Calculated properties

1. antifluorite dirubidium telluride [No. 225]: PBE energy of formation -1.01 eV per atom
2. TaTi<sub>2</sub>B<sub>6</sub> [No. 166]: PBEsol energy of formation -1.03 eV per atom
3. Hf3MoAl2N2 [P3m1]: MACE-MPA-0 (machine-learned potential) energy of formation -0.86 eV per atom
4. SnZnO2 [I-42d]: PBEsol energy of formation -1.14 eV per atom
5. RuAgRh<sub>2</sub> [No. 156]: PBEsol energy of formation 0.21 eV per atom
6. Sn3SiO8 [Immm]: SCAN energy of formation -2.06 eV per atom
7. La<sub>4</sub>BiSb<sub>3</sub> [No. 221]: SCAN (remark: doubtful: it includes the strain energy of another functional's geometry) energy of formation -1.37 eV per atom
8. Ba<sub>4</sub>SO<sub>3</sub> [No. 221]: LDA energy of formation -2.45 eV per atom
9. MoB (molybdenum monoboride) [No. 187]: r2SCAN energy of formation 0.09 eV per atom [lab value: MoB (phase not stated): formation enthalpy = -88 kJ/mol, or -0.456 eV/atom]
10. LiBPbO<sub>4</sub> [No. 82]: PBEsol energy of formation -1.75 eV per atom
11. Heusler LuPd2In [Fm-3m]: PET-OMAD-S (machine-learned potential) energy of formation -0.81 eV per atom
12. ScAuAl [No. 186]: PET-OMat-S (machine-learned potential) energy of formation -0.75 eV per atom
13. TaGeSi [No. 107]: PBEsol energy of formation -0.37 eV per atom
14. CdZnS2 [P3m1]: r2SCAN energy of formation -0.85 eV per atom
15. Pb<sub>3</sub>CdSe<sub>4</sub> [No. 166]: PBE (remark: doubtful: it includes the strain energy of another functional's geometry) energy of formation -0.53 eV per atom
16. Sc<sub>3</sub>ZnC [No. 221]: PBEsol energy of formation -0.43 eV per atom
17. Rb<sub>2</sub>PbCl<sub>6</sub> (rubidium hexachloroplumbate(IV)) [No. 225]: rSCAN (remark: doubtful: it includes the strain energy of another functional's geometry) energy of formation -1.56 eV per atom [lab value: formation enthalpy = -1293 kJ/mol (single crystal, 298 K)]
18. AgAu [No. 156]: PBE energy of formation -0.02 eV per atom [lab value: Ag0.5Au0.5 (alloy, Fm-3m): formation enthalpy = -0.95 kcal/mol, or -0.0412 eV/atom (solid solution)]
19. RuRh<sub>3</sub> [No. 221]: SCAN energy of formation 0.05 eV per atom
20. Ti<sub>2</sub>VCN<sub>2</sub> [No. 156]: LDA (remark: doubtful: it includes the strain energy of another functional's geometry) energy of formation -1.55 eV per atom
21. TaNbN<sub>2</sub> [No. 25]: r2SCAN energy of formation -1.34 eV per atom
22. SrCaPd<sub>4</sub>P<sub>4</sub> [No. 65]: PBEsol energy of formation -0.90 eV per atom
23. MoVC2 [R-3m]: PBE energy of formation -0.21 eV per atom
24. InAl2AsSb2 [I-4m2]: AM05 (remark: doubtful: it includes the strain energy of another functional's geometry) energy of formation -0.16 eV per atom